HSE06 on r²SCAN+rVV10 geometries run on polar orthorhombic (Pca21) ZrO₂ with Al on 6.25% of the cation sites and Ta on 6.25% of the cation sites, stress-free, single Zr₂₈Al₂Ta₂O₆₄ special quasirandom structure, lowest-barrier path found without constraints for polarization reversal in 32 formula units (remark: not checked against measurements; the saddle is unconfirmed) finished: transition-state energy for polarization switching, relative to the initial polar state = 6.9 meV per formula unit
r²SCAN run on polar orthorhombic (Pca21) HfO₂ with Ce on 6.25% of the cation sites, (111) epitaxial film, biaxial strain of +2%, alloy modelled by one Hf₃₀Ce₂O₆₄ SQS, spatially uniform switching via a tetragonal structure (remark: not checked against measurements) finished: transition-state energy for polarization switching, relative to the initial polar state = 50.2 meV per formula unit, energy of the switched state relative to the initial state, with the dopant sites unchanged = -2.5 meV per formula unit, half of the polarisation reversal 2P_s along the c-axis = 43.7 μC/cm²
LDA run on lanthanum-doped wurtzite AlN (16.7% of cation sites), (0001)-oriented film at -3% biaxial strain, single Al₄₀La₈N₄₈ special quasirandom structure, lowest unconstrained polarization-switching path found for 48 formula units (remark: not checked against measurements) finished: transition-state energy for polarization switching, relative to the initial polar state = 53.9 meV per formula unit
r²SCAN+rVV10 run on lanthanum-doped wurtzite AlN (8.33% of cation sites), (0001) film, +1% biaxial strain, Al₄₄La₄N₄₈ SQS cell, homogeneous polarization switching via the h-BN-like structure (remark: not checked against measurements) finished: transition-state energy for polarization switching, relative to the initial polar state = 383.8 meV per formula unit, energy of the switched state relative to the initial state, with the dopant sites unchanged = 1.1 meV per formula unit, half of the polarisation reversal 2P_s along the c-axis = 122.6 μC/cm²
r²SCAN run on polar orthorhombic (Pca21) ZrO₂ with Al on 6.25% of the cation sites and compensating vacancies on 1.56% of the O sites, (001) epitaxial film, biaxial strain of -1%, alloy modelled by one Zr₃₀Al₂O₆₃ SQS, spatially uniform switching via a tetragonal structure (remark: not checked against measurements) finished: transition-state energy for polarization switching, relative to the initial polar state = 43.4 meV per formula unit, energy of the switched state relative to the initial state, with the dopant sites unchanged = 40.2 meV per formula unit, half of the polarisation reversal 2P_s along the c-axis = 43.4 μC/cm²
r²SCAN+rVV10 run on orthorhombic Pca2_1 HfO₂ doped with Sn on 3.12% of the cation sites, with uncompensated vacancies on 1.56% of the O sites, zero stress, single Hf₃₁SnO₆₃ SQS, homogeneous polarization switching via the tetragonal phase (remark: not checked against measurements) finished: transition-state energy for polarization switching, relative to the initial polar state = 76.1 meV per formula unit, energy of the switched state relative to the initial state, with the dopant sites unchanged = 29.6 meV per formula unit, half of the polarisation reversal 2P_s along the c-axis = 49.9 μC/cm²
r²SCAN run on wurtzite AlN alloyed with Mg at 2.08% of the metal sites and O at 2.08% of the non-metal sites, stress-free, single Al₄₇MgN₄₇O special quasirandom structure, lowest-barrier path found without constraints for polarization reversal in 48 formula units (remark: not checked against measurements) finished: transition-state energy for polarization switching, relative to the initial polar state = 85.2 meV per formula unit
LDA run on polar orthorhombic (Pca21) HfO₂ with In on 12.5% of the cation sites and Nb on 12.5% of the cation sites, zero stress, single Hf₂₄In₄Nb₄O₆₄ SQS, homogeneous polarization switching via the tetragonal phase (remark: not checked against measurements; the tetragonal structure is no minimum here, so the path may pass by others) finished: transition-state energy for polarization switching, relative to the initial polar state = 65.2 meV per formula unit, energy of the switched state relative to the initial state, with the dopant sites unchanged = 0.0 meV per formula unit, half of the polarisation reversal 2P_s along the c-axis = 56.7 μC/cm²
HSE06 on r²SCAN+rVV10 geometries run on boron-doped wurtzite GaN (4.17% of cation sites), stress-free, single Ga₄₆B₂N₄₈ special quasirandom structure, lowest-barrier path found without constraints for polarization reversal in 48 formula units (remark: not checked against measurements) finished: transition-state energy for polarization switching, relative to the initial polar state = 104.8 meV per formula unit
r²SCAN run on yttrium-doped wurtzite Ga₀.₇₅Sc₀.₂₅N (2.08% of cation sites), σ = 0, Ga₃₅Sc₁₂YN₄₈ SQS (one configuration), homogeneous P reversal, wurtzite → h-BN-like → inverted wurtzite (remark: not checked against measurements) finished: transition-state energy for polarization switching, relative to the initial polar state = 268.5 meV per formula unit, energy of the switched state relative to the initial state, with the dopant sites unchanged = 4.4 meV per formula unit
r²SCAN run on wurtzite AlN with Mg on 16.7% of the cation sites and Ta on 8.33% of the cation sites, (0001) film at +1% biaxial strain, one quasi-random Al36Mg8Ta4N48 cell, lowest unconstrained path found for polarization reversal in 48 formula units (remark: not checked against measurements) finished: transition-state energy for polarization switching, relative to the initial polar state = 74.9 meV per formula unit
HSE06 on r²SCAN+rVV10 geometries run on wurtzite GaN with Zn on 33.3% of the cation sites and Nb on 16.7% of the cation sites, stress-free, one quasi-random Ga24Zn16Nb8N48 cell, lowest unconstrained path found for polarization reversal in 48 formula units (remark: not checked against measurements) finished: transition-state energy for polarization switching, relative to the initial polar state = 46.8 meV per formula unit
LDA run on polar orthorhombic (Pca21) Hf₀.₅Zr₀.₅O₂ with Y on 3.12% of the cation sites and Ta on 3.12% of the cation sites, zero stress, single Hf₁₅Zr₁₅YTaO₆₄ SQS cell, homogeneous polarization switching with polar and spacer layers interchanged (remark: not checked against measurements; the band's highest image may be no saddle; another path to the same state is lower) finished: transition-state energy for polarization switching, relative to the initial polar state = 141.0 meV per formula unit
r²SCAN run on polar orthorhombic (Pca21) Hf0.5Zr0.5O2 with Gd on 6.25% of the cation sites, Si on 3.12% of the cation sites and compensating vacancies on 1.56% of the O sites, stress-free, one quasi-random Zr15Hf14Gd2SiO63 cell, uniform polarization reversal with oxygen crossing the cation planes, through Pbcm (remark: not checked against measurements) finished: transition-state energy for polarization switching, relative to the initial polar state = 147.5 meV per formula unit, energy of the switched state relative to the initial state, with the dopant sites unchanged = 12.4 meV per formula unit, half of the polarisation reversal 2P_s along the c-axis = 72.0 μC/cm²
r²SCAN run on polar orthorhombic (Pca21) HfO2 with Zr on 75% of the cation sites, with the dopants filling adjacent cation planes in turn, normal to the polar phase's a axis, stress-free, Zr24Hf8O64 cell, uniform polarization reversal through the tetragonal structure (remark: not checked against measurements) finished: transition-state energy for polarization switching, relative to the initial polar state = 50.1 meV per formula unit, energy of the switched state relative to the initial state, with the dopant sites unchanged = 0.0 meV per formula unit, half of the polarisation reversal 2P_s along the c-axis = 52.0 μC/cm²
r²SCAN+rVV10 run on polar orthorhombic (Pca21) ZrO2 with Ca on 3.12% of the cation sites and compensating vacancies on 1.56% of the O sites, (001) film at -3% biaxial strain, one quasi-random Zr31CaO63 cell, lowest unconstrained path found for polarization reversal in 32 formula units (remark: not checked against measurements; the path passes a structure below both polar states) finished: transition-state energy for polarization switching, relative to the initial polar state = 21.3 meV per formula unit
LDA run on ytterbium-doped wurtzite AlN (33.3% of cation sites), σ = 0, Al₃₂Yb₁₆N₄₈ SQS (one configuration), homogeneous P reversal, wurtzite → h-BN-like → inverted wurtzite (remark: not checked against measurements) finished: transition-state energy for polarization switching, relative to the initial polar state = 140.1 meV per formula unit, energy of the switched state relative to the initial state, with the dopant sites unchanged = 1.8 meV per formula unit, half of the polarisation reversal 2P_s along the c-axis = 107.8 μC/cm²
HSE06 on r²SCAN+rVV10 geometries run on strontium-doped wurtzite ZnO (4.17% of cation sites), stress-free, single Zn₄₆Sr₂O₄₈ special quasirandom structure, lowest-barrier path found without constraints for polarization reversal in 48 formula units (remark: not checked against measurements) finished: transition-state energy for polarization switching, relative to the initial polar state = 48.3 meV per formula unit
r²SCAN run on polar orthorhombic (Pca21) ZrO₂ with Mg on 3.12% of the cation sites and compensating vacancies on 1.56% of the O sites, biaxially strained (-2%) (111) film, single Zr₃₁MgO₆₃ SQS, coherent polarization reversal, O-crossing path through Pbcm (cation planes traversed) (remark: not checked against measurements) finished: transition-state energy for polarization switching, relative to the initial polar state = 122.8 meV per formula unit, energy of the switched state relative to the initial state, with the dopant sites unchanged = 0.4 meV per formula unit, half of the polarisation reversal 2P_s along the c-axis = 65.4 μC/cm²
r²SCAN run on Pca2₁ Hf₀.₅Zr₀.₅O₂, (001) film with εxx = εyy = -3% in the film plane, one Hf₁₆Zr₁₆O₆₄ SQS supercell, homogeneous reversal, former spacer layers carrying the polarization afterwards and former polar layers acting as spacers (remark: not checked against measurements) finished: transition-state energy for polarization switching, relative to the initial polar state = 67.9 meV per formula unit, half of the polarisation reversal 2P_s along the c-axis = 62.4 μC/cm²
r²SCAN+rVV10 run on Na-Sc co-doped wurtzite ZnO with 4.17% Na and 4.17% Sc on the cation sites, σ = 0, Zn₄₄Na₂Sc₂O₄₈ SQS (one configuration), homogeneous P reversal, wurtzite → h-BN-like → inverted wurtzite (remark: not checked against measurements) finished: transition-state energy for polarization switching, relative to the initial polar state = 78.2 meV per formula unit, energy of the switched state relative to the initial state, with the dopant sites unchanged = 3.3 meV per formula unit, half of the polarisation reversal 2P_s along the c-axis = 82.8 μC/cm²
GGA-PBEsol run on magnesium-doped wurtzite ZnO (4.17% of cation sites), stress-free, single Zn₄₆Mg₂O₄₈ special quasirandom structure, lowest-barrier path found without constraints for polarization reversal in 48 formula units (remark: not checked against measurements) finished: transition-state energy for polarization switching, relative to the initial polar state = 56.9 meV per formula unit
HSE06 on r²SCAN+rVV10 geometries run on wurtzite AlN with B on 16.7% of the cation sites, (0001) film at +2% biaxial strain, one quasi-random Al40B8N48 cell, lowest unconstrained path found for polarization reversal in 48 formula units (remark: not checked against measurements) finished: transition-state energy for polarization switching, relative to the initial polar state = 72.1 meV per formula unit
GGA-PBEsol run on polar orthorhombic (Pca21) HfO₂ with Ga on 12.5% of the cation sites and Ta on 12.5% of the cation sites, zero stress, single Hf₂₄Ga₄Ta₄O₆₄ SQS, homogeneous polarization switching via the tetragonal phase (remark: not checked against measurements; the tetragonal structure is distorted) finished: transition-state energy for polarization switching, relative to the initial polar state = 24.6 meV per formula unit, energy of the switched state relative to the initial state, with the dopant sites unchanged = -5.9 meV per formula unit, half of the polarisation reversal 2P_s along the c-axis = 44.9 μC/cm²